{"formula": "clean Mo(110) vs. a-Si3N4, σ(NH2) = 4.3 nm⁻², σ(NH) = 4.3 nm⁻²", "case": "initial uptake of MoOF4 after the inhibitor (dimethylamino)trimethylsilane (100 Pa; a layer with a one-molecule gap in each cell wherever it stays), gas-phase precursor at a pressure of 10 Pa", "xc": "transition-state theory on rev-vdW-DF2//r2SCAN+rVV10 (no better than guessing on published processes)", "remark": "this method missed its lab check on sticking probabilities; first steps on ideal surfaces, not a film's selectivity; one patch of a glass that a learned potential made; the slab has a lower form; this approach missed its lab check on selectivity; uptake on Mo(110) may be too high", "log10 of the uptake rate ratio of Mo(110) to Si3N4 at 250 °C": 0.0, "log10 of the uptake rate ratio of Mo(110) to Si3N4 at 400 °C": 0.1, "log10 of the uptake rate ratio of Mo(110) to Si3N4 at 550 °C": 0.2}